{"compound": "aminated monoclinic HfO2(001), with 3.8 bridging NH2 and 3.8 bridging OH per nm²", "system": "band of the symmetric C-H stretch of CH3 bonded to Si (3 modes per cell) at the reacting site after the step N-H* + SiMe3(NMe2) → N-SiMe3* + HNMe2, 1.1 nm² cell", "method": "r2SCAN+rVV10", "remark": "such values missed their lab check in r2SCAN+rVV10; the product may have lower forms", "intensity-weighted centroid of the harmonic frequencies [1/cm]": 3000, "anharmonic frequency (Morse estimate) [1/cm]": 2871, "harmonic frequency with H replaced by D [1/cm]": 2156}
{"compound": "cubic Sc2O3", "space_group": "Ia-3", "system": "Mg on Sc's site next to a vacancy of Sc, in its lowest form at each charge", "method": "DD-r2SCAN", "remark": "not checked against measurements", "Ω_rel for q = -1 with EF at the valence-band maximum [Å^3]": 1.8, "relaxation volume in charge state -1 with the Fermi level at the conduction band minimum [Å^3]": 0.5}
{"compound": "HfC", "space_group": "Fm-3m, no. 225", "system": "cleavage fracture on (110) planes, 4.64 Å × 6.56 Å simulation cell, separated along a stepped cut", "method": "r2SCAN+rVV10 on r2SCAN geometries", "remark": "not checked against measurements", "work of cleavage into two relaxed surfaces with the energetically most favourable structure found at the r2SCAN level [J m-2]": 6.43}
{"compound": "rutile TiO2 with 2 Ti replaced by La and 1 oxygen vacancy in a supercell of 16 formula units", "system": "most stable ordering identified (P1), optimized at zero stress, undistorted rutile axes labeled so that a ≤ b", "method": "r2SCAN+rVV10", "remark": "this method missed its lab check; the rutile cell is partly reconstructed; the rutile cell can't hold a distortion that may lower it; another form of the cell is lower in this method; the cell is polar, so this may be a frozen ferroelectric's response; undoped rutile TiO2 comes out much too soft", "c-axis soft-mode frequency [1/cm]": 84, "ratio of the soft-mode dielectric strength to the ionic permittivity along b": 0.24, "soft-mode share of the c-axis lattice permittivity": 0.19}
{"compound": "GeH2(SiH3)–SiH3 + H2O (aqueous Ge–Si cleavage, SiGe cluster model)", "system": "in pure water, 6 extra waters treated explicitly, direct reaction without adduct formation, not the most favorable pathway found", "method": "ωB97M-V/SMD//B3LYP-D4", "remark": "this method missed its lab check; rough, as a constrained structure stands in for a saddle; ωB97M-V's barriers for Ge and SiGe are far above those from measured etch rates", "effective activation Gibbs energy at 25 °C (maximum rise above the lowest preceding minimum, reactants included) [kJ mol⁻¹]": 192.2}
{"compound": "W", "space_group": "Im-3m, no. 229", "system": "(433) surface plane, unreconstructed (211) vicinal", "method": "LDA on rescaled PBEsol geometries", "remark": "not checked against measurements", "E_vac − EF [eV]": 4.38, "expt.": "work function 4.2 eV ((433) face)"}
{"compound": "gaseous SiBrI3", "system": "name: bromotriiodosilane", "method": "G0W0@ωB97X-D3(BJ)//ωB97X-D3(BJ)", "IE of occupied level 7, numbered from the top with degenerate levels merged [eV]": 16.6}
{"compound": "α-cristobalite SiO2(101) with 4.9 single silanols per nm²", "system": "O atom (in C12H14O3Y; bonded to O and C; one of 2 alike) of the adsorbed product of the step O-Y(MeCp)2* + O3 → O-Y(MeCp)(MeCpO3)* (earlier: Y(MeCp)3 binds at O-H and loses MeCp as MeCpH), coverage 0.61 per nm²", "method": "r2SCAN ΔSCF on r2SCAN+rVV10 geometries", "remark": "its lab check passed, but had no case like this; the product may have lower forms", "initial-state contribution to the O 1s core-level shift relative to the substrate peak [eV]": 1.43}
{"compound": "AlN", "system": "Mn replacing Al, charge +1, spin 3/2, about Cs symmetry, nucleus: Al with 4 N at 1.87 to 1.94 Å, 3.05 Å from the atom with the most spin, mean of 2 alike", "method": "r2SCAN on HSE06 geometries", "remark": "the isotropic part lacks core polarization", "isotropic component of the aluminum-27 hyperfine interaction [MHz]": 3.82, "axial part b of the aluminum-27 hyperfine interaction (A∥ = A_iso + 2b) [MHz]": 0.81}
{"compound": "monoclinic ZrO2", "space_group": "P21/c, no. 14", "system": "Cd replacing Zr, charge -1, spin 1/2, about C1 symmetry, nucleus: O with 3 Zr at 2.08 to 2.17 Å and 1 O at 2.39 Å, 2.39 Å from the atom with the most spin", "method": "HSE", "remark": "this charge is never the stable one", "¹⁷O principal hyperfine coupling constant (smallest in magnitude) [MHz]": -2.41, "intermediate-magnitude principal value of the ¹⁷O hyperfine tensor [MHz]": -3.10, "¹⁷O principal hyperfine coupling constant (largest in magnitude) [MHz]": -95.4, "core spin-polarisation contribution to A_iso(¹⁷O) [MHz]": 26.4}
{"compound": "gaseous ZnCl2(NCMe)", "system": "name: (acetonitrile)dichlorozinc", "method": "G0W0@ωB97X-D3(BJ)//ωB97X-D3(BJ)", "remark": "not checked against measurements", "IE of occupied level 14, numbered from the top with degenerate levels merged [eV]": 30.6}
{"compound": "non-crystalline InGaZnO4", "system": "one N2 molecule, at one cell's bottleneck, in a ring of 4 Ga, 1 In, 1 Zn and 6 O atoms, centred 1.24 Å from the nearest atom of the undisturbed glass, closest contact N to O 2.04 Å", "method": "PBE0-D3(BJ) on r2SCAN+rVV10 geometries", "remark": "not checked against measurements; a learned potential made the glass; bonds of the glass change; a lower path may be missing", "permeation activation energy EP (maximum along the most favorable pathway through the glass, measured from the free gas) [eV]": 4.60, "diffusion barrier (highest point on the lowest-barrier path through the glass, relative to the lowest-energy site) [eV]": 2.92}
{"compound": "In diffusion along the Σ5 (210)[001] symmetric tilt grain boundary in fcc Ir", "method": "r²SCAN", "remark": "this method missed its lab check", "substitutional indium energy relative to the most stable indium state there [eV]": 0.00, "excess energy of the In_Ir–V_Ir defect complex over the most favorable In state there [eV]": 0.42, "relative energy of the In interstitial or interstitialcy, referenced to the most stable In state there [eV]": 1.92}
{"compound": "aq. Br2 oxidation of GaCl2(H2O)-NH2 (Ga-N bond, GaN cluster model)", "system": "stepwise oxidation mechanism, 3 additional explicit waters, etchant concentration 1 mol/L", "method": "PBE0-D3(BJ)/SMD//B3LYP-D4", "remark": "this method missed its lab check; no saddle was found, so a constrained structure stands in for it; includes the metal's uptake of water; the metal may hold too few waters", "relative Gibbs energy of TS1 (N-Br formation, 25 °C, separated reactants taken as zero) [kJ mol⁻¹]": 86.7}
{"compound": "ZnSe", "system": "C replacing Zn, 1 × 10²⁰ neutral defects per cubic centimeter", "method": "r2SCAN + T-matrix and Boltzmann transport", "remark": "this method missed its lab check", "loss of lattice thermal conductivity (LTC) at 300 K [%]": 44, "defect-induced thermal resistivity at 300 K [m K/kW]": 44}
{"compound": "gas-phase reaction between SnCl4 and SiCl3 yielding SnCl3 and SiCl4 by abstraction", "method": "transition-state theory with Eckart tunneling on PBE0-D3(BJ)//ωB97X-D3(BJ)", "decadic logarithm of the reaction rate constant in cm³ per molecule per second at 100 °C in the high-pressure limit": -13.1, "decadic logarithm of the reaction rate constant in cm³ per molecule per second at 200 °C in the high-pressure limit": -13.3, "decadic logarithm of the reaction rate constant in cm³ per molecule per second at 300 °C in the high-pressure limit": -13.4, "decadic logarithm of the reaction rate constant in cm³ per molecule per second at 400 °C in the high-pressure limit": -13.4}
{"compound": "unmodified GaN (10-10) surface", "system": "ordered monolayer of the carboxylic acid C5H10O2 (R-COOH → RCOO* + H*, R = butyl, H* on a surface anion), areal density 2.43 nm⁻², 2-molecule supercell", "method": "rev-vdW-DF2", "remark": "this kind of calculation missed its lab check; such changes were mostly too negative", "change in work function after coating, taken as the vacuum-level step with band bending neglected [eV]": -1.37}
{"compound": "SiC", "space_group": "F-43m", "system": "Fe on Si's site at the Si core of the Lomer edge dislocation, Burgers vector 1/2⟨110⟩, line along ⟨110⟩, glide plane (001), core structure: 5/7 ring, one defect per 12.3 Å of line", "method": "dielectric-dependent r2SCAN hybrid on r2SCAN geometries", "remark": "the same calculation in r2SCAN missed its lab check in Si; the crystal between the cell's cores is strongly sheared", "defect–dislocation interaction energy at defect charge q = -1, with attraction counted as positive [eV]": 1.10}
{"compound": "dissociation AlH(acac)* → AlH* + acac* on the Al/Ru-terminated RuAl(110) surface", "system": "acac: acetylacetonate", "method": "RPBE//rev-vdW-DF2", "remark": "this method puts whole depositions too far uphill", "reaction energy E_rxn, non-interacting separate adsorbates [eV]": 1.96}
{"compound": "the gas-phase ion-pair formation e⁻ + HfH(NMe2) → HfH⁻ + NMe2⁺ (rearranged) + e⁻", "method": "CCSD(T)//ωB97X-D3(BJ)", "remark": "not checked against measurements; the spin-orbit correction may lower a closed shell slightly too much", "0 K thermochemical threshold energy [eV]": 9.60}
{"compound": "bilayer of H-WSTe (S-W-Te from the bottom) sliding from AbA BcB to AbA CaC stacking", "system": "anion positions in capital letters, lowest atomic plane first", "method": "optB86b-vdW", "remark": "not checked against measurements; rough, as the gap is nearly or fully closed", "change in the vacuum-to-vacuum electric potential difference, top minus bottom [mV]": 102.7, "switchable 2D sheet polarization (half the size of the change in dipole per area normal to the plane) [pC/m]": 0.454}
{"compound": "Ru", "space_group": "Fm-3m, no. 225", "system": "relaxed [100] tensile loading at a fixed hydrostatic pressure of 8 GPa, with the pressurized crystal as the stress and strain reference", "method": "r²SCAN", "remark": "past the first instability in r2SCAN", "volume change at 10% tensile strain [%]": 4.2, "volume change at 12.5% tensile strain [%]": 5.4, "volume change at 15% tensile strain [%]": 6.8, "volume change at 17.5% tensile strain [%]": 8.0, "volume change at 20% tensile strain [%]": 9.2, "volume change at 22.5% tensile strain [%]": 10.3}
{"compound": "amorphous In-Ga-Zn oxide (In:Ga:Zn = 2:3:1)", "system": "In atom (neighbours O at 2.13, 2.14, 2.15, 2.19, 2.25 and 2.41 Å; nearest metal Ga at 3.15 Å; 2.79 Å from the defect) at interstitial H (charge +1; as a hydroxyl; nearest metals Ga at 2.5 Å, In at 2.6 Å, Zn at 2.7 Å, In at 2.8 Å and Ga at 2.8 Å)", "method": "HSE06 on r2SCAN geometries", "remark": "such values missed their lab check, which had only other elements; a learned potential made the glass", "¹¹⁵In quadrupolar coupling constant C_Q [MHz]": -127, "quadrupole asymmetry parameter η": 0.81}
{"compound": "(001) silicon with HfO2 over an interlayer of SiO2", "system": "O atom (bonded to 2 Si at 1.66 to 1.67 Å with an angle of 130°; bonded to the added Si; 0.4 Å into the amorphous HfO2 from the SiO2/HfO2 interface nearest the channel's lower face) at Si on Hf's site (charge 0; 1.9 Å into the amorphous HfO2 from the SiO2/HfO2 interface nearest the channel's lower face) in a stack", "method": "HSE06 ΔSCF", "remark": "atoms' shifts narrowly missed their lab check; one small model of the interface; includes a wider rearrangement of the stack; includes this model's interface dipole", "O 1s XPS peak shift on the binding-energy scale, measured from the mean position inside the defect-free amorphous SiO2 covering the top of the channel [eV]": 0.08}
{"compound": "initially bare α-MoO3(010), after replacing 3.1 O per nm² by S", "system": "1.29 nm² cell", "method": "r2SCAN+rVV10", "remark": "the slab may be too thin", "E_vac(modified) − E_vac(unmodified), each relative to the potential deep in the slab [eV]": -0.61}
{"compound": "amorphous Al2O3 bearing 7.2 OH groups per square nanometer", "system": "C atom (bonded to 2 H, N and C; one of 4 alike) of intact adsorbed SiH2(NEt2)2, adsorbate coverage of 0.45 per nm²", "method": "PBEsol ΔSCF on r2SCAN+rVV10 geometries", "remark": "its lab check passed, but had no case like this; one small patch, and a learned potential made the glass; the surface is metastable, as it has a lower form", "binding energy Eb of the carbon 1s level with respect to the vacuum level of the surface without adsorbates (calibrated to one measured line) [eV]": 291.01}
{"compound": "formation of TiF2(OH)2 and Ti(OH)4 from H2O and Ti(OH)3(OTiF2(OH)) in an aqueous medium", "system": "1 mol dm⁻³ in pure water, undissociated forms, no explicit solvent", "method": "ωB97M-V/C-PCM//B3LYP-D4", "remark": "checked against only a few measurements", "Gibbs free energy change for the reaction at 25 °C [kJ mol⁻¹]": 7.4}
{"compound": "surface obtained by adding 1.3 N atoms per nm² to bare Mo(100)", "system": "recoil ejection of MoN from the surface, whole MoN group kicked away from the surface along its normal, ligands shared with neighbours included, 9 Mo-Mo and 4 N-Mo surface bonds, Mo 0.60 Å below the topmost atom, 0.79 nm² slab cell at 0 K, single trajectory, 8.047 eV recoil, fragment = kicked atoms and clinging ligands, less whatever has broken away", "method": "r2SCAN molecular dynamics", "rise of the leaving fragment at t = 190.84 fs [Å]": 3.50, "rise of the leaving fragment at t = 202.06 fs [Å]": 4.12}
{"compound": "unmodified NiAl (110) surface", "system": "ordered monolayer of the phosphonic acid C10H6F17O3P (R-PO(OH)2 → RPO3H* + ½ H2, R = 1H,1H,2H,2H-perfluorodecyl)", "method": "optB88-vdW on rev-vdW-DF2 geometries", "remark": "this kind of calculation missed its lab check", "energetically most favorable coverage on a per-molecule basis (out of 2.47, 2.89 and 3.46) [molecules/nm²]": 2.89}
{"compound": "reaction Co(Me-amd)2* → Co(CH3NC(CH2)NCH3)(Me-amd)* + H* on Si-terminated CoSi2(111) precovered with 8.1 H per nm²", "system": "1.49 nm² cell, Me-amd: N,N'-dimethylacetamidinate", "method": "RPBE//rev-vdW-DF2", "remark": "the layer has a lower arrangement that the search missed", "transition-state level on the energy profile, with the gas-phase reactant as zero [eV]": -0.08}
{"compound": "amorphous gallium zinc oxide with an atomic Ga:Zn ratio of 2:1", "system": "O atom (neighbours Zn at 1.87 Å (which has 4 O), Ga at 1.88 Å (5 O), Zn at 1.95 Å (4 O)), pristine, quenched model 8, 1 eV broadening, energies calibrated against the measured ZnO peak", "method": "r2SCAN with a full core hole", "remark": "such values missed their lab check; a learned potential made the glass", "O K-edge absorption onset at a cross section of 0.25 Mb [eV]": 531.99, "centroid energy of the O K-edge absorption spectrum between 528 and 548 eV [eV]": 538.94, "position of the 1st of 3 absorption peaks at the O K edge [eV]": 535.0, "O K-edge NEXAFS peak energy (2nd peak out of 3) [eV]": 542.3, "photon energy at the 3rd of 3 O K-edge absorption maxima [eV]": 547.2}
{"compound": "amorphous InGaZnO_x (In/Ga/Zn molar ratio 1/3/6)", "system": "O atom (bonded to 2 Ga and 1 Zn; 3.20 Å from the defect) at an O vacancy (charge 0; the missing O was bonded to 4 Zn; nearest metals Zn at 1.6 Å, Zn at 1.8 Å, Zn at 1.8 Å, Zn at 2.9 Å and Zn at 3.1 Å)", "method": "LAK on r2SCAN geometries", "remark": "such values missed their lab check; a learned potential made the glass", "C_Q(¹⁷O) [MHz]": 5.49}